Calculated properties

| formula | space group | functional | remark | bulk modulus [GPa] |
|---|---|---|---|---|
| rhombohedral AgAu₃In₄O₈ | R3̄m | GGA-PBEsol | - | 132 |
| monoclinic AsS₅Y₆ | C2/m | r²SCAN | - | 95 |
| Np2TaRh9 | P-3m1 | GGA-PBEsol | - | 249 |
| hexagonal CoFeGe₃Mn₃ | P6₃22 | MACE-MPA-0 (machine-learned potential) | - | 107 |
| Ba3CaPt6Cu2 | R3m | r²SCAN | - | 104 |
| cubic BaCa₃O₄ | Pm3̄m | rigid-ion Morse (force field) | - | 88 |
| Na7LiO8 | C2/m | SevenNet-l3i5 (machine-learned potential) | - | 46 |
| orthorhombic CsCu₂Np₂RbS₆ | Amm2 | MACE-MPA-0 (machine-learned potential) | - | 29 |
| orthorhombic Co₇Rh₃ | Amm2 | SevenNet-l3i5 (machine-learned potential) | - | 186 |
| trigonal C₂SiTi | P3m1 | GGA-PBEsol | - | 180 |
| MgCdZn3Te5 | Cm | PET-OMAD-S (machine-learned potential) | - | 43 |
| In3BiTe | P21/m | PET-MAD-S 1.6 (machine-learned potential) | doubtful: it relaxed to a cell whose proportions differ from the given one's by over 8% | 11 |
| monoclinic GaInSe₃ | Cc | PET-OMAD-S (machine-learned potential) | - | 27 |
| CsNa2TaSe4 | I-42m | GGA-PBEsol | - | 19 |
| triclinic As₄Fe₄Se₃Te | P1 | PET-OMat-S (machine-learned potential) | - | 133 |
| monoclinic HfS₂SeTe₃Zr₂ | Cm | rVV10 | - | 27 |
| triclinic AlGa₃Te₁₀ | P1 | rVV10 | doubtful: it relaxed to a cell whose proportions differ from the given one's by over 8% | 22 |
| orthorhombic Ag₅Ni₃Pt | Imm2 | SevenNet-l3i5 (machine-learned potential) | - | 124 |
| Cu4Zn2SnPbS8 | Pm | PET-OMAD-S (machine-learned potential) | - | 71 |
| monoclinic GaLaSeTe | Pm | GGA-PBEsol | - | 57 |
| orthorhombic HfNb₂Sn₂Zr | Fmm2 | GGA-PBEsol | - | 136 |
| trigonal Ba₃O₉Ta₂Ti | P3̄m1 | SevenNet-0 (machine-learned potential) | - | 155 |
| cubic AsMn₄Ru₈Sb₃ | Pm3̄m | MACE-MPA-0 (machine-learned potential) | - | 218 |
| cubic BiCs₄O₁₂Ta₃ | Im3̄m | MACE-MPA-0 (machine-learned potential) | - | 93 |